DFT results

We ran DFT-r2SCAN on Fe₄AlSi₃ (space group #123) and found that its first-neighbor distance r(Fe–Si) is 2.36 angstrom and its first-neighbor distance r(Fe–Al) is 2.40 angstrom.

When Cs₃H₂I₃ (space group #2) is calculated with r2SCAN+rVV10, the mean Bader atomic volume of cesium is 40.8 Å^3, the mean Bader atomic volume of hydrogen is 8.1 Å^3 and the mean Bader atomic volume of iodine is 58.2 Å^3.

We ran DFT-r2SCAN on Y₄SbS₂ (space group #63) and found that its formation energy is -1.71 eV per atom.

We ran DFT-r2SCAN on BaZnAlSi₂ (space group #119) and found that its formation energy is -0.29 eV per atom.